formula	case	method	remark	result
5-layer stack of WSe2 in AbA CaC AbA BcB CaC stacking	sites lettered from the bottom, anions in capitals	HSE06 on r2SCAN+rVV10 geometries	not checked against measurements	computed bandgap 1.6 eV
charge-compensated Ca-doped tetragonal HfO₂ (P42/nmc) with Ca on 3.12% of cation sites and vacancies on 1.56% of O sites	stress-free, one quasi-random Hf31CaO63 cell	HSE06 on r2SCAN+rVV10 geometries	not checked against measurements	computed bandgap (counting any defect levels) 5.9 eV